Simulation summary

| Formula | Symmetry | System | Functional | Remark | Result |
|---|---|---|---|---|---|
| ruthenium–gold neutral-atom pair in isolation | - | lowest state found, impact parameter b = 0, vs. Ecm | scalar-relativistic Hartree-Fock | not checked against measurements | apsis of the collision at 1 eV 2.181 angstrom; apsis of the collision at 3 eV 2.018 angstrom; apsis of the collision at 10 eV 1.775 angstrom; apsis of the collision at 30 eV 1.510 angstrom; apsis of the collision at 100 eV 1.214 angstrom; apsis of the collision at 300 eV 0.974 angstrom |
| 4H-SiC(0001), with one H on each top Si atom, after adsorbing 1.0 O per nm² | - | removal of one surface atom as SiO(g), 0.98 nm² slab cell | RPBE//r²SCAN+rVV10 | not checked against measurements; an upper bound; on the hexagonally stacked one of this polytype's two terraces | removal energy of the most easily removed site found, with surface species providing any ligands 5.71 eV |
| cubic Al | No. 225 | substitutional Si on the Al site at the (111) intrinsic stacking fault | r²SCAN (VASP) | not checked against measurements | ΔE_seg (site adjacent to the fault plane, nearest position, negative = segregation favored) -0.043 eV |
| a-InGaZnO (In:Ga:Zn = 10:1:1) | - | O atom (neighbours Zn at 2.01 Å (which has 5 O), In at 2.12 Å (5 O), In at 2.19 Å (6 O), In at 2.24 Å (6 O); 2.55 Å from the defect) at an O vacancy holding one H (charge +1; as H on metal; the missing O was bonded to 4 In; nearest metals In at 2.0 Å, In at 2.3 Å, In at 2.6 Å, In at 2.7 Å and Ga at 3.4 Å) | r2SCAN | not checked against measurements; a learned potential made the glass; without the cell's charged background, about 0.2 eV higher per unit of positive charge; with the core hole its sign may differ | O 1s binding energy shift without final-state effects, relative to the O average in the defect-free film 0.02 eV; ΔEB(O 1s, initial state) with respect to the same site in the defect-free cell 0.42 eV |
| the gas-phase dissociative ionization e⁻ + MoCl(NCMe) → MoCl⁺ + MeCN + 2 e⁻ | - | NCMe: acetonitrile | ωB97M-V//ωB97X-D3(BJ) | not checked against measurements; a ground state's spin is unsure | thermochemical onset at 0 K 9.31 eV |
| aqueous conversion of [Co(NO3)(H2O)5]⁺ (octahedral, quartet, ligand bound by 1 O) to [Co(NO3)(H2O)4]⁺ (octahedral, quartet, ligand bound by 2 O) | - | balanced by liquid water; ligand, in any protonation state: nitrate | LC-ωPBE-D3(BJ)/SMD//B3LYP-D4 with no outer waters | not checked against measurements | ΔG°(25 °C) 0.3 kJ mol⁻¹ |
| Hf0.5Zr0.5O2 (polar orthorhombic, No. 29) doped with Sc and Ta on 6.25% and 6.25% of the cation sites respectively | - | mechanically free, single SQS configuration Hf14Zr14Sc2Ta2O64, uniform polarization flip, spacer layers turn polar and polar layers turn into spacers | r²SCAN+rVV10 | this method missed its lab check; another path to the same state is lower; real films switch at far lower fields | intrinsic coercive field from max. dE/dP along the path, forward switching 15.4 MV/cm; intrinsic Ec from the steepest slope of the path (backward) 15.4 MV/cm |
| gas-phase reaction SiF3(SMe) → SiF3 + SMe | - | - | a collision-limit estimate on r²SCAN-D4//PBE0-D3(BJ) | not checked against measurements | log10 of the upper-bound first-order rate constant (s⁻¹) in the high-pressure limit at 200 °C -22.4; log10 of the upper-bound first-order rate constant (s⁻¹) in the high-pressure limit at 300 °C -15.2; log10 of the upper-bound first-order rate constant (s⁻¹) in the high-pressure limit at 400 °C -10.2 |
| amorphous InGaZnO4 | - | In atom (bonded to 5 O; 3.17 Å from the defect) at an O vacancy (charge 0; the missing O was bonded to 2 In, 1 Ga and 1 Zn; nearest metals In at 2.0 Å, In at 2.1 Å, Ga at 2.4 Å, Zn at 2.4 Å and In at 3.2 Å) | r2SCAN | such values missed their lab check, which had only other elements; a learned potential made the glass | quadrupole coupling constant C_Q of ¹¹⁵In -216 MHz; quadrupole asymmetry parameter η 0.86 |
| the reaction star-C4* → CCC* + C* on Si-terminated NiSi2(111) | - | star-C4: three bare carbon atoms around a fourth | harmonic transition-state theory on RPBE//rev-vdW-DF2 | the surface itself rearranges; the barrier may be far too high, as the path may not begin at the reactant's lowest pose | base-10 logarithm of the forward reaction rate constant in s⁻¹ at 200 °C 7.9; base-10 logarithm of the forward reaction rate constant in s⁻¹ at 300 °C 8.9; base-10 logarithm of the forward reaction rate constant in s⁻¹ at 400 °C 9.7; log10 of the reverse reaction rate per site in s⁻¹ at unit coverages and 300 °C -1.2 |
| substrate-free 1L 2H-MoTe2 containing an intralayer Cu interstitial | - | - | HSE06 | - | most stable charge state for EF at midgap 0.00 e; highest thermodynamically stable charge state 1 e; lowest thermodynamically stable charge state -1 e |
| a-InGaZnO (In:Ga:Zn = 2:1:3) with one O atom replaced by N | - | charge +1, as N bonded to an O, with O bonded to Zn at 2.03 Å, Zn at 2.05 Å, In at 2.37 Å, and N bonded to Zn at 1.90 Å, Zn at 2.09 Å, In at 2.23 Å | r2SCAN | a learned potential made the glass | R_O-N 1.547 angstrom; largest harmonic vibrational wavenumber with only the defect atoms free to move 716 1/cm; Bader partial charge on that oxygen -0.90 e; Bader partial charge on that nitrogen -0.85 e |
| aqueous [Cu(C2HO4)(H2O)2] | - | roughly seesaw, singlet, ligand bound by 2 carboxyl O, protonated at carboxyl O; ligand, in any protonation state: oxalate | B3LYP-D4/C-PCM with no outer waters | - | shortest Cu–O(carboxyl) bond length 1.975 angstrom; max r(Cu–O) for bound carboxyl O 2.501 angstrom; shortest Cu–OH2 bond length 2.003 angstrom; maximum Cu–O distance to coordinated water 2.282 angstrom |
| H solute atom at the Σ3 (112) symmetric tilt grain boundary about [1-10] in fcc Cu | - | areal solute density 1/0.63 nm⁻² | PBEsol | the same calculation in r2SCAN missed its lab check | solute binding energy at the most stable site relative to an interstitial site in bulk Cu, negative if bound -0.06 eV |
| ligand loss from adsorbed Rh(cyclo[C(CH2)CHCHCHCH])(chd) to give Rh(chd)* and cyclo[C(CH2)CHCHCHCH]* on Rh(211) | - | chd: 1,3-cyclohexadiene | harmonic transition-state theory on rev-vdW-DF2 | this method missed its lab check on barriers; a bond is so stretched that an adsorbate may be little more than its pieces; no saddle, as the path falls straight to the products | base-10 logarithm of the forward reaction rate constant in s⁻¹ at 200 °C 11.4; base-10 logarithm of the forward reaction rate constant in s⁻¹ at 300 °C 11.6; base-10 logarithm of the forward reaction rate constant in s⁻¹ at 400 °C 11.8 |
| interstitial O2 molecule in a-InZnO with In:Zn = 5:1 | - | at a site beside a void where it rests at charge 0 as a triplet O2 molecule, with O bonded to In at 2.64 Å, and O bonded to In at 2.47 Å, Fermi level at the conduction band minimum, against O2 gas | r2SCAN | a learned potential made the glass; not checked against measurements, and a related check on crystals missed; without dispersion; one site in one model; includes a lasting rearrangement of the glass | formation energy in charge state -2 0.29 eV |
| hydroxylated α-Al2O3(0001) slab carrying 15.3 bridging OH groups per square nanometer of surface | - | Al atom (in CH3AlCl; bonded to C and Cl, and to 3 O of the surface) of the adsorbed product of the step O-H* + AlMe2Cl → O-AlMeCl* + CH4, surface concentration Γ = 0.73 nm⁻² | r²SCAN ΔSCF on r²SCAN+rVV10 geometries | its lab check passed, but had no case like this; the product may have lower forms | Al 2p3/2 chemical shift referenced to the substrate's own Al 2p3/2 line 0.28 eV; initial-state contribution to the Al 2p3/2 core-level shift relative to the substrate peak 0.10 eV; core-hole screening contribution to the Al 2p3/2 BE shift relative to the substrate signal 0.18 eV |
| AlH(N(CH3)3) surface species on Ru(0001) | - | - | optB88-vdW//rev-vdW-DF2 | the same calculation in rev-vdW-DF2 missed its lab check | formation energy relative to Al(s), CH4(g), NH3(g) and H2(g) -0.45 eV |
| clean W(110) surface | - | surface W atom (bonded to 10 W, and to Si and C of the adsorbate; 0.1 Å above the adsorbate-free surface's top heavy atom) beside the adsorbed product of the step SiMe3* → SiMe2* + Me* (earlier: SiMe3(NMe2) dissociates at its bond to NMe2), surface concentration Γ = 0.88 nm⁻² | r²SCAN+rVV10 | the product may have lower forms | W-W bond length (min) 2.68 angstrom; longest W–W bond 3.26 angstrom; length of the W-Si bond to the adsorbed species 2.65 angstrom; length of the W-C bond to the adsorbed species 2.69 angstrom |
| the reaction TiCp2* → Ti(Cp)* + (Cp)* on Si-terminated C54-TiSi2(111) | - | - | RPBE//rev-vdW-DF2 | DFT didn't follow the whole path | activation energy from the adsorbed reactant 1.24 eV |
| 2H-AlN | - | Be at the Al position paired with an Al-site vacancy, μ_tot(q = +2) = 2 μB, μ_tot(q = +1) = 1 μB | HISS | the same atoms are lower as another defect; this method missed its lab check | (2+/+) CTL above the VBM 1.38 eV; (2+/+) CTL below the CBM 5.24 eV |
| gaseous HfH2F | - | name: fluorodihydridohafnium | binary-encounter-Bethe (BEB) theory on Hartree-Fock orbitals with an ωB97M-V threshold | not checked against measurements; Hartree-Fock's electronic state may differ from DFT's; a structure keeps a stray imaginary mode | k_ion (Maxwellian electrons, kBT = 2 eV) 3.6e-16 m³/s; k_ion (Maxwellian electrons, kBT = 3 eV) 2.3e-15 m³/s; k_ion (Maxwellian electrons, kBT = 5 eV) 1.2e-14 m³/s; k_ion (Maxwellian electrons, kBT = 10 eV) 5.2e-14 m³/s |
| vapor-phase elimination of atomic H from InH3(C2H4) to give InH2(C2H4) | - | - | r²SCAN-D4//ωB97X-D3(BJ) | not checked against measurements | bond dissociation energy at 0 K 2.80 eV |
| CrB-type ScSi | - | DFT-r2SCAN optimised structure, c0 < a0 < b0 | LAK | - | ballistic conductance per unit area across the (001) plane 0.818 ×10¹⁵ S/m²; ballistic conductance per unit area across the (100) plane 0.260 ×10¹⁵ S/m²; ballistic conductance per unit area across the (010) plane 0.326 ×10¹⁵ S/m²; ballistic conductance per unit area across the (110) plane 0.278 ×10¹⁵ S/m²; ballistic conductance per unit area across the (101) plane 0.630 ×10¹⁵ S/m²; ballistic conductance per unit area across the (011) plane 0.772 ×10¹⁵ S/m² |
| amorphous Si3N4 with 4.3×10¹⁴ cm⁻² NH2 and 4.3×10¹⁴ cm⁻² NH | - | (tert-butylimido)tris(dimethylamido)tantalum adsorbed, 1.16 nm² periodic slab, gas held at 10 Pa | transition-state theory on rev-vdW-DF2//r²SCAN+rVV10 | not checked against measurements; crowded by its periodic images; one patch of a glass that a learned potential made; the slab has a lower form | log10 θ_mol,eq (fractional, non-reactive) at 250 °C -6.8 |
| gaseous YCp2⁺ | - | singlet, cation of: bis(cyclopentadienyl)yttrium | ωB97X-D3(BJ) | - | length of the shortest bond between central Y and ligand C 2.539 angstrom; longest Y–C distance from the central atom to a ligand 2.560 angstrom; θ(Cp-Y-Cp) 139 degrees |
| surface decomposition of CHNH2* to CNH2* + H* on the Al termination of Al3Ti(110) | - | - | RPBE//rev-vdW-DF2 | not checked against measurements | surface reaction energy ΔE, each adsorbate in its own cell 0.31 eV |
| 1H-CaAlSi | P-6m2 | r2SCAN structure | PBEsol + Boltzmann transport with a constant mean free path | the same calculation in r2SCAN missed its lab check; the mean Hall coefficient's sign depends on the scattering that is assumed | weak-field ordinary Hall coefficient at 295 K with the magnetic field along the a axis -1.02 ×10⁻¹⁰ m³/C; RH (ordinary, B → 0, B ∥ c, T = 295 K, negative if electron-like) -1.35 ×10⁻¹⁰ m³/C; ordinary Hall coefficient R0 in the weak-field limit at 295 K, averaged over directions (negative for electron-like carriers) -1.13 ×10⁻¹⁰ m³/C |
| Pt(CO)⁺ + Cl + 2e⁻ channel in electron ionization of gaseous PtCl(CO) | - | - | r²SCAN-D4//ωB97X-D3(BJ) | not checked against measurements | thermochemical onset at 0 K 12.63 eV |
| gas-phase ion-pair formation e⁻ + SiH(NMe2)2 → Si(NMe2)2⁺ + H⁻ + e⁻ | - | - | PBE0-D3(BJ)//ωB97X-D3(BJ) | not checked against measurements | thermochemical onset at 0 K 8.68 eV |
| amorphous In-Ga-Zn oxide (In:Ga:Zn = 1:4:1) | - | O atom (bonded to 1 In, 1 Ga and 2 Zn at 1.85 to 2.28 Å), defect-free, quenched sample 1 | r²SCAN with semicore states | such values missed their lab check; a learned potential made the glass | ¹⁷O NMR quadrupolar coupling parameter C_Q -3.12 MHz |
| Si(100)-(2×1), with one H on each dimer atom | - | C atom (in C4H9O; bonded to 3 H and C) of reacted butanal (turned into C4H9O (with H from the slab, on Si)), coverage 0.85 per nm² | r²SCAN+rVV10 | other products may be lower | C-H bond distance 1.09 angstrom; internuclear distance of the carbon-carbon bond 1.52 angstrom; height above the topmost non-hydrogen atom of the adsorbate-free surface 3.8 angstrom |